DFT results

r²SCAN predicts that K2Cd(CO3)2 [R-3m, #166] has a maximum phonon frequency of 1548 cm-1, a frequency of the highest longitudinal optical (LO) mode at the Γ point of 1548 cm-1, a ⟨ω_ph⟩ of 475 cm-1, a Debye temperature θ_D from the average phonon frequency of 911 K, a maximum phonon gap of 355 cm-1 and a zero-point energy of 88.3 meV atom⁻¹.
r²SCAN+rVV10 predicts that BaAu2SiSe4 [I222] has a maximum phonon frequency of 427 cm-1, a frequency of the highest longitudinal optical (LO) mode at the Γ point of 421 cm-1, a ⟨ω_ph⟩ of 146 cm-1, a Debye temperature θ_D from the average phonon frequency of 280 K, a maximum phonon gap of 154 cm-1 and a zero-point energy of 27.1 meV atom⁻¹.
r²SCAN+rVV10 predicts that AuInSnSe3 [Cmcm] has a maximum phonon frequency of 231 cm-1, a frequency of the highest longitudinal optical (LO) mode at the Γ point of 231 cm-1, a ⟨ω_ph⟩ of 114 cm-1, a Debye temperature θ_D from the average phonon frequency of 219 K, a maximum phonon gap of 8 cm-1 and a zero-point energy of 21.3 meV atom⁻¹.
r²SCAN+U gives Sr2MnTiO6 [P4/mmm, #123] a maximum phonon frequency of 837 cm-1, a ⟨ω_ph⟩ of 331 cm-1, a Debye temperature θ_D from the average phonon frequency of 635 K, a maximum phonon gap of 153 cm-1, a zero-point energy of 61.6 meV atom⁻¹ and a specific heat c_v at 298 K of 0.529 J/g·K.
r²SCAN gives hafnium monosulfide [I4_1md, #109] (remark: may be too low, without LO-TO splitting) a maximum phonon frequency of 367 cm-1.
r²SCAN predicts that orthorhombic barium fluoride has a maximum phonon frequency of 377 cm-1, a frequency of the highest longitudinal optical (LO) mode at the Γ point of 377 cm-1, a ⟨ω_ph⟩ of 177 cm-1, a Debye temperature θ_D from the average phonon frequency of 340 K, a maximum phonon gap of 18 cm-1 and a zero-point energy of 33.0 meV atom⁻¹. Measurements on BaF2 (cubic, Fm-3m) find a Debye temperature of 282 K. Measurements on BaF2 (fluorite, Fm-3m) find a zone-centre LO phonon of 330 cm⁻¹ (80 K).
r²SCAN+U gives Ca2TaMoO6 [P2_1/c, #14] a maximum phonon frequency of 805 cm-1, a ⟨ω_ph⟩ of 339 cm-1, a Debye temperature θ_D from the average phonon frequency of 650 K, a maximum phonon gap of 77 cm-1, a zero-point energy of 63.1 meV atom⁻¹ and a specific heat c_v at 298 K of 0.433 J/g·K.
r²SCAN gives Cr3IrN [Pm-3m] a maximum phonon frequency of 693 cm-1, a ⟨ω_ph⟩ of 274 cm-1, a Debye temperature θ_D from the average phonon frequency of 526 K, a maximum phonon gap of 158 cm-1, a zero-point energy of 51.0 meV atom⁻¹ and a specific heat c_v at 298 K of 0.289 J/g·K.
r²SCAN predicts that Sn2IF3 [C2221] has a maximum phonon frequency of 441 cm-1 and a frequency of the highest longitudinal optical (LO) mode at the Γ point of 441 cm-1.
r²SCAN gives TlSbF4 [P21/c] a maximum phonon frequency of 556 cm-1, a frequency of the highest longitudinal optical (LO) mode at the Γ point of 556 cm-1, a ⟨ω_ph⟩ of 194 cm-1, a Debye temperature θ_D from the average phonon frequency of 372 K, a maximum phonon gap of 19 cm-1 and a zero-point energy of 36.1 meV atom⁻¹.
r²SCAN+rVV10 predicts that Mg3MnTe4 [Pmn2_1, #31] has a maximum phonon frequency of 283 cm-1, a frequency of the highest longitudinal optical (LO) mode at the Γ point of 282 cm-1, a ⟨ω_ph⟩ of 151 cm-1, a Debye temperature θ_D from the average phonon frequency of 290 K, a maximum phonon gap of 62 cm-1 and a zero-point energy of 28.1 meV atom⁻¹.
r²SCAN predicts that ordered Hg0.5Zn0.5S [I-42d, #122] has a maximum phonon frequency of 330 cm-1, a frequency of the highest longitudinal optical (LO) mode at the Γ point of 330 cm-1, a ⟨ω_ph⟩ of 179 cm-1, a Debye temperature θ_D from the average phonon frequency of 343 K, a maximum phonon gap of 43 cm-1 and a zero-point energy of 33.3 meV atom⁻¹.
r²SCAN+U gives Ba2CoF6 [Cmce] a maximum phonon frequency of 464 cm-1, a frequency of the highest longitudinal optical (LO) mode at the Γ point of 460 cm-1, a ⟨ω_ph⟩ of 209 cm-1, a Debye temperature θ_D from the average phonon frequency of 401 K, a maximum phonon gap of 0 cm-1 and a zero-point energy of 38.9 meV atom⁻¹.
r²SCAN predicts that BaIrTeO6 [P312, #149] has a maximum phonon frequency of 692 cm-1, a ⟨ω_ph⟩ of 356 cm-1, a Debye temperature θ_D from the average phonon frequency of 683 K, a maximum phonon gap of 87 cm-1, a zero-point energy of 66.2 meV atom⁻¹ and a specific heat c_v at 298 K of 0.308 J/g·K.
r²SCAN predicts that double perovskite strontium yttrium tantalate has a maximum phonon frequency of 800 cm-1, a ⟨ω_ph⟩ of 300 cm-1, a Debye temperature θ_D from the average phonon frequency of 576 K, a maximum phonon gap of 124 cm-1, a zero-point energy of 55.9 meV atom⁻¹ and a specific heat c_v at 298 K of 0.377 J/g·K.
r²SCAN+rVV10 predicts that BaB2Se4 [Cc, #9] has a maximum phonon frequency of 792 cm-1, a frequency of the highest longitudinal optical (LO) mode at the Γ point of 792 cm-1, a ⟨ω_ph⟩ of 266 cm-1, a Debye temperature θ_D from the average phonon frequency of 510 K, a maximum phonon gap of 165 cm-1 and a zero-point energy of 49.5 meV atom⁻¹.